Computed values

1. beta-Si3N4 [P63/m], interstitial C, charge 0, spin 1, about Cs symmetry, nucleus: N with 1 C at 1.40 Å, part of the defect and with the most spin: hybrid DFT (HSE06) isotropic ¹⁴N hyperfine coupling a 17.5 MHz, axial ¹⁴N hyperfine coupling b (A∥ = a + 2b) -20.4 MHz, quadrupole coupling eQVzz/h of ¹⁴N -1.82 MHz, field-gradient asymmetry η 0.24, net spin on the atom (in its Voronoi cell) 1.504 electrons, net s spin on the atom (in its PAW sphere) 0.032 electrons